r2SCAN predicts that Y6Ni2Bi in Immm has a lightness (L*) of 74, a CIELAB a* of 1, a CIE b* of -1 and a C* of 2.
r2SCAN predicts that LaAuZn2In in I-4m2 has a lightness (L*) of 79, a CIELAB a* of -7, a CIE b* of 15 and a C* of 17.
r2SCAN gives SmTl3 in Pm-3m a lightness (L*) of 88, a CIELAB a* of -2, a CIE b* of 7 and a C* of 7.
r2SCAN predicts that LaZn3Ga2 in C2/m has a lightness (L*) of 81, a CIELAB a* of 0.00, a CIE b* of -1 and a C* of 1.
r2SCAN predicts that ErSnGe in Cmcm has a lightness (L*) of 77, a CIELAB a* of 4, a CIE b* of 2 and a C* of 4.
r2SCAN predicts that Hf4RhAg in P4/mmm has a lightness (L*) of 79, a CIELAB a* of -3, a CIE b* of 4 and a C* of 5.
r2SCAN predicts that La2RuC4 in Ibam has a lightness (L*) of 71, a CIELAB a* of -4, a CIE b* of 4 and a C* of 6.
r2SCAN gives Ta2Ru5CuB2 in P4/mbm a lightness (L*) of 79, a CIELAB a* of 0.00, a CIE b* of -1 and a C* of 1.